am-In₂O₃, In atom (bonded to 6 O; 3.50 Å from the defect) at an O vacancy (charge 0; the missing O was bonded to 4 In; nearest metals In at 2.0 Å, In at 2.1 Å, In at 2.3 Å, In at 2.8 Å and In at 3.4 Å); DFT (r2SCAN) (remark: not checked against measurements; a learned potential made the glass; the structure isn't a minimum in HSE06; it may ionize in a larger cell; with the core hole its sign may differ); initial-state In 1s binding-energy shift (relative to its element's mean in the defect-free film): -0.37 eV; initial-state In 1s binding-energy shift (relative to the same atom without the defect): 0.02 eV
non-crystalline In-Zn oxide of metal composition In:Zn = 5:1, In atom (bonded to 6 O; 2.68 Å from the defect) at an O vacancy holding one H (charge -1; as H on metal; the missing O was bonded to 4 In; nearest metals In at 2.0 Å, In at 2.2 Å, In at 2.3 Å, In at 2.4 Å and Zn at 3.3 Å); DFT (r2SCAN) (remark: not checked against measurements; a learned potential made the glass; it may ionize in a larger cell; metals trap two of the electrons, and in HSE06 such forms are almost never as stable as charge +1; without the cell's charged background, about 0.2 eV higher per unit of positive charge; with the core hole its sign may differ); initial-state In 1s binding-energy shift (relative to its element's mean in the defect-free film): 0.68 eV; initial-state In 1s binding-energy shift (relative to the same atom without the defect): 0.11 eV
amorphous oxide with a metal composition of In:Ga:Zn = 10:1:1, In atom (bonded to 5 O; 3.87 Å from the defect) at an O vacancy (charge +2; the missing O was bonded to 2 In and 1 Zn; nearest metals In at 2.4 Å, Zn at 2.5 Å, In at 2.6 Å, In at 3.3 Å and In at 3.6 Å); DFT (r2SCAN) (remark: not checked against measurements; a learned potential made the glass; the structure isn't a minimum in HSE06; includes a lasting rearrangement of the glass; without the cell's charged background, about 0.2 eV higher per unit of positive charge; with the core hole its sign may differ); initial-state In 1s binding-energy shift (relative to its element's mean in the defect-free film): 0.17 eV; initial-state In 1s binding-energy shift (relative to the same atom without the defect): -0.07 eV
non-crystalline In-Zn oxide of metal composition In:Zn = 2:1, In atom (with a share of the trapped electrons; neighbours O at 2.14, 2.16 and 2.16 Å; H at 2.01 Å; nearest metal Zn at 2.76 Å; 1.71 Å from the defect) at an O vacancy holding one H (charge -1; as H on metal; the missing O was bonded to 4 In; nearest metals In at 1.7 Å, In at 2.4 Å, In at 2.5 Å, In at 2.5 Å and Zn at 2.8 Å); DFT (r2SCAN) (remark: not checked against measurements; a learned potential made the glass; it may ionize in a larger cell; metals trap two of the electrons, and in HSE06 such forms are almost never as stable as charge +1; includes a lasting rearrangement of the glass; without the cell's charged background, about 0.2 eV higher per unit of positive charge; with the core hole its sign may differ); initial-state In 1s binding-energy shift (relative to its element's mean in the defect-free film): 0.27 eV; initial-state In 1s binding-energy shift (relative to the same atom without the defect): 0.51 eV
amorphous oxide with a metal composition of In:Ga:Zn = 3:2:1, In atom (bonded to 6 O; 3.45 Å from the defect) at an O vacancy holding one H (charge -1; as H on metal; the missing O was bonded to 2 In and 2 Ga; nearest metals Ga at 1.7 Å, Ga at 1.9 Å, In at 2.9 Å, In at 3.4 Å and In at 3.4 Å); DFT (r2SCAN) (remark: not checked against measurements; a learned potential made the glass; it may ionize in a larger cell; metals trap two of the electrons, and in HSE06 such forms are almost never as stable as charge +1; includes a lasting rearrangement of the glass; without the cell's charged background, about 0.2 eV higher per unit of positive charge; with the core hole its sign may differ); initial-state In 1s binding-energy shift (relative to its element's mean in the defect-free film): -0.28 eV; initial-state In 1s binding-energy shift (relative to the same atom without the defect): 0.09 eV